{"compound": "Ga1 In2 O6 Sc1", "space_group": "R3, No. 146", "method": "SevenNet-l3i5 (machine-learned potential)", "elastic constant C44 [GPa]": 63.18, "Poisson's ratio (Hill average)": 0.327, "longitudinal speed of sound in a polycrystal [km/s]": 6.486, "transverse speed of sound in a polycrystal [km/s]": 3.285, "elastic Debye temperature [K]": 477.5}